Calculated properties

ZrPdNiSn (space group F-43m), (110) surface, 6.8 Å film | vdW-DF3-opt2 (remark: doubtful: it includes the strain energy of another functional's geometry) | surface energy: 1.60 J/m²
paramelaconite (Cu4O3), Ge atom occupying an O lattice site (site 2 of 2), dopant: Ge, 16.7% | r2SCAN meta-GGA | density of states within about 0.4 eV of the Fermi level: 0.278 states/eV per atom | spin polarisation near the Fermi level: -30.11 % | net spin moment of the cell: 1.464 μB | largest spin moment on one atom: 0.501 μB
Ca2Ir4ZnGe3 (space group P-4m2), neutral vacancy on the Ir sublattice (site 3 of 3), 30-atom simulation cell, with respect to the elemental phases | r2SCAN meta-GGA | defect formation energy: 0.96 eV
MgZnMo2O8 (space group P2) | r2SCAN meta-GGA | energy of mixing from ZnMoO4 and MgMoO4 in the P2/c structure: -0.466 meV/atom
α-nickel(II) molybdate (space group C2/m), Ti atom occupying a Mo lattice site (site 1 of 2), 1-in-4 replacement | r2SCAN meta-GGA | net spin moment of the cell: 6 μB | largest spin moment on one atom: 1.627 μB
Cd4Zn2S3Te3 (space group P1), neutral vacancy on the S sublattice (next to 3 Cd and 1 Zn), cell size N_atoms = 24 | r2SCAN meta-GGA | mean outward shift of the defect site's first shell of neighbours: 0.023 Å | largest shift of a host atom: 0.883 Å
V2TiMoO8 (space group Cmm2), (100) surface, 9.7 Å film | r2SCAN meta-GGA | mean distance to the nearest neighbour: 1.852 Å | distance between the film's outermost nuclei: 9.003 Å | shortest distance between two atoms: 1.659 Å
BiF3 (space group Pnma), (100) surface, 9.8 Å film | DFT (PBEsol) | surface energy: 0.50 J/m²